First-principles data

Q: What does r2SCAN+D4 give for tetragonal AlHg2AgS4 (space group I-42m)?
A: The m_e* is 0.14 m0.

Task: estimate the r2SCAN+D3(BJ)-ATM result for monoclinic V2GaInO8 (space group C2/m).
Answer: m_e* 3.19 m0

Q: What does r2SCAN+rVV10 give for rhombohedral AlGaB2N4 (space group R3m)?
A: The m_e* is 0.41 m0.

Task: estimate the LDA result for orthorhombic K2CsBr3 (space group Immm).
Answer: m_e* 0.37 m0

Q: What does r2SCAN+D3(BJ) give for monoclinic ordered SiTe1.5S0.5 (space group Cm)?
A: The m_e* is 0.53 m0.

Task: estimate the r2SCAN-L result for Ag2InScSe3S (space group P1).
Answer: m_e* 0.34 m0

Task: estimate the r²SCAN result for rhombohedral Bi4Rh4SeS3 (space group R3).
Answer: m_e* 0.47 m0

Task: estimate the r2SCAN+D3(BJ)-ATM result for monoclinic GeHfO4 (space group P21/c).
Answer: m_e* 0.45 m0

Q: What does optPBE-vdW give for rhombohedral Al3GaP3Sb (space group R3m)?
A: The m_e* is 0.20 m0.

Task: estimate the r2SCAN+D4 result for orthorhombic SbInO3 (space group Pnma).
Answer: m_e* 0.71 m0

Task: estimate the HISS result for monoclinic HfCu2Ba2Se5 (space group C2/m).
Answer: m_e* 0.42 m0

Task: estimate the r2SCAN+D3(BJ) result for tetragonal SnCd3Se4 (space group I-42m) (remark: doubtful).
Answer: m_e* 0.77 m0